Task: estimate the r²SCAN-L result for tetragonal RuMoVTa (#99).
Answer: energy of formation -0.28 eV/atom

Task: estimate the PBEsol result for tetragonal InCr2 (#139).
Answer: energy of formation 0.27 eV/atom

Task: estimate the HSE06 result for tetragonal CoIrSrSi2 (#119).
Answer: energy of formation -0.66 eV/atom

Task: estimate the WC result for AgCuIn4 (P4/mmm) (remark: doubtful: it includes the strain energy of another functional's geometry).
Answer: energy of formation -0.04 eV/atom